At the PBEsol level, Pd4ZnSr in Cmmm (remark: doubtful: the cell and its end members may not have kept one structure) shows an excess enthalpy over a mechanical mixture of P6/mmm SrZn5 and P6/mmm SrPd5 of -203.5 meV/atom.
At the HSE06 level, Ca2PH in P-3m1 shows a calculated energy gap of 1.4 eV.
According to r2SCAN, Be5CdS4Te2 in P3m1 has a ΔHf of -0.8 eV atom⁻¹.
At the r2SCAN level, SnCu4SiS6 in Cm shows a volume of 19 A^3/atom.
According to PET-OMat-S (machine-learned potential), MgCdZn2S4 in I-4 has a bulk elastic modulus of 61 GPa.
At the PBEsol level, SnZnNb4C2 in P-6m2 shows an electrical resistivity at 300 K of 38 μΩ-cm.
According to r2SCAN, GaIn3N2As2 in Amm2 has a cell parameter a of 3.781 Å, a b-axis lattice constant of 7.780 Å, a cell length c of 10.91 Å, a crystal density of 6.125 g/cm³ and a mean nearest-neighbour (NN) spacing of 2.242 Å.
At the PBEsol level, SnCdLiNaS3Se in P1 shows a volume of 25 A^3/atom.
According to r2SCAN, Ru4VTi3 in Im-3m has a crystal density of 8.772 g/cm³, a mean nearest-neighbour (NN) spacing of 2.640 Å, a cell parameter a of 6.098 Å, an average distance between V and its 8 nearest neighbours of 2.640 Å and an average distance between Ti and its 8 nearest neighbours of 2.640 Å.
At the vdW-DF3-opt2 level, GaIrMg in I4mm (ε_biax = +1% in the (001) plane) shows a density of states within about 0.2 eV of the Fermi energy of 0.462 states/eV per atom, a mean carrier speed at the Fermi energy of 3.589 10⁵ m/s, a total energy per atom referenced to zero strain of 1.652 meV/atom and an average in-plane stress (tensile positive) of 1.637 GPa.
According to r2SCAN, Ti3Ru4Cu in Pmmm (on the lattice of Ti3Ru4Al) has an electron-phonon coupling constant λ of 0.469 and a mean free path of electrons at 300 K of 5.430 nm.
At the rSCAN level, TaF4 in I4/mmm shows a density of states within about 0.4 eV of the Fermi energy of 0.420 states/eV per atom.
At the PET-OMAD-S (machine-learned potential) level, Al3Ni2Cu in P4/mmm shows a wavenumber of the lowest-lying optical phonon at the Brillouin zone centre (negative if imaginary) of 129.4 1/cm.
At the PBEsol level, Zr2Hf2Sc in C2/m shows a bulk elastic modulus of 91 GPa.
At the PBEsol level, TlSe-type GaInTe2 in I4/mcm shows a ΔHf of -0.3 eV atom⁻¹.
According to r2SCAN, CdMgSe2 in P-4m2 (ε_biax = +0.75% in the (100) plane) has a wavenumber of the lowest-lying optical phonon at the Brillouin zone centre (negative if imaginary) of 40.82 1/cm, an average high-frequency dielectric constant of 5.208 and a n∞ (orientational average) of 2.282.
According to PET-OMat-S (machine-learned potential), V4Nb2N3 in C2 has a bulk elastic modulus of 247 GPa.
According to vdW-DF, Al3Ni2Pt in P4/mmm has a density of states within about 0.2 eV of the Fermi energy of 0.399 states/eV per atom.
At the r2SCAN+rVV10 level, Bi2Au2O2SSe in P4mm shows a wavenumber of the lowest-lying optical phonon at the Brillouin zone centre (negative if imaginary) of -119.1 1/cm.
According to GAM, MgSr4Te5 in R-3m has a ΔHf of -1.1 eV atom⁻¹.
At the PET-OMat-S (machine-learned potential) level, V2B3 in Cmcm (uniaxial strain ∥ [100]: +1%) (remark: without LO-TO splitting) shows a maximum zone-center phonon frequency (no LO-TO splitting) of 913 1/cm.
At the PBEsol level, Ga3Al3Ni4V2 in I4/mmm shows a wavenumber of the lowest-lying optical phonon at the Brillouin zone centre (negative if imaginary) of 116.6 1/cm.
At the r2SCAN+D3(BJ) level, NbRb2SeCl5 in I4mm (at a pressure of 2 GPa) shows a wavenumber of the lowest-lying optical phonon at the Brillouin zone centre (negative if imaginary) of 38.95 1/cm, an average high-frequency dielectric constant of 3.890 and a n∞ (orientational average) of 1.972.
At the LDA level, AuCuV6 in Pm-3 (remark: doubtful) shows a volume of 13 A^3/atom.